1. BaCo2Sb2 (I4/mmm): DFT-r2SCAN magnetic moment 0.42 μB per atom
2. RbLaHgBr6 (P312), at a pressure of 1 GPa: DFT-HSE06 calculated band gap 3.30 eV
3. Ni5CuAl4 (P4/mmm): DFT-PBEsol phonon-limited resistivity at 300 K 6.7 μΩ cm
4. Al5P2AsSb2 (R3m): DFT-PBEsol lowest optical phonon at the zone centre (negative if imaginary) 39.88 cm⁻¹
5. B3AlP2Sb2 (P3m1): DFT-r2SCAN calculated band gap 0.00 eV
6. TaWSi2C4 (P3m1): PET-OMAD-S (machine-learned potential) lowest optical phonon at the zone centre (negative if imaginary) 80.34 cm⁻¹
7. In3AlN3As (Cm): DFT-PBEsol lowest optical phonon at the zone centre (negative if imaginary) 87.83 cm⁻¹
8. alpha-anhydrous magnesium chloride (R-3m), +5.4% shear, axes [1-100] and [11-20]: r2SCAN+D3(BJ) (remark: without LO-TO splitting) highest zone-center phonon 355 cm⁻¹